DFT results

Q: What does DFT (PBE) give for monoclinic GeSi$_{3}$O$_{8}$ (space group C2/m, #12) (+2% biaxial strain in the (100) plane, other dimensions held)?
A: The hole effective mass m$_{h}$* harmonically averaged over directions is 1.303 mₑ.

Q: What does rev-vdW-DF2 give for orthorhombic Mo$_{3}$WS$_{8}$ (space group Cmcm, #63)?
A: The hole effective mass m$_{h}$* harmonically averaged over directions is 0.736 mₑ, the modulus of rigidity (Hill average) is 42.90 GPa, the Hill Young's modulus E$_{H}$ is 105.0 GPa, the Γ-point frequency of the computational cell's topmost phonon branch is 462.2 cm-1, the ΔE vs. Pmm2 order is -0.408 meV atom⁻¹ and the Poisson's ratio (Hill) is 0.224.

Task: estimate the DFT (PBEsol) result for wurtzite magnesium telluride (space group P6$_{3}$mc, #186).
Answer: hole effective mass m$_{h}$* harmonically averaged over directions 0.442 mₑ

Q: What does r2SCAN meta-GGA give for cubic zirconia (space group Fm$\bar{3}$m, #225)?
A: The hole effective mass m$_{h}$* harmonically averaged over directions is 0.700 mₑ.

Task: estimate the LDA+U result for rhombohedral SrK$_{2}$C$_{2}$O$_{6}$ (space group R$\bar{3}$m, #166) (remark: doubtful).
Answer: hole effective mass m$_{h}$* harmonically averaged over directions 2.334 mₑ

Q: What does DFT (PBE) give for orthorhombic PbTiSr$_{2}$O$_{6}$ (space group Amm2, #38) (at 12 GPa) (remark: doubtful)?
A: The hole effective mass m$_{h}$* harmonically averaged over directions is 1.025 mₑ.

Q: What does GLLB-SC give for orthorhombic AsNbO$_{4}$ (space group Pna2$_{1}$, #33) (+2.4% uniaxial strain along [001]) (remark: doubtful)?
A: The hole effective mass m$_{h}$* harmonically averaged over directions is 4.179 mₑ.

Task: estimate the DFT (PBEsol) result for tetragonal Sn$_{2}$ScKO$_{6}$ (space group P4/mmm, #123).
Answer: hole effective mass m$_{h}$* harmonically averaged over directions 1.460 mₑ

Q: What does rVV10 give for trigonal ScGe$_{2}$SbTe$_{5}$ (space group P3m1, #156)?
A: The hole effective mass m$_{h}$* harmonically averaged over directions is 0.160 mₑ.

Task: estimate the DFT-LDA result for a two-dimensional crystal of germanium selenide.
Answer: hole effective mass m$_{h}$* harmonically averaged over directions 0.123 mₑ

Q: What does rev-vdW-DF2 give for orthorhombic silver nitrite (space group Imm2, #44) (+2.4% uniaxial strain along [100])?
A: The hole effective mass m$_{h}$* harmonically averaged over directions is 1.705 mₑ, the strain energy is 0.096 meV atom⁻¹ and the tension-positive uniaxial stress is 0.325 GPa.

Q: What does revPBE+D3(BJ)-ATM give for monoclinic GeSiN$_{2}$O (space group P2$_{1}$, #4)?
A: The hole effective mass m$_{h}$* harmonically averaged over directions is 1.860 mₑ.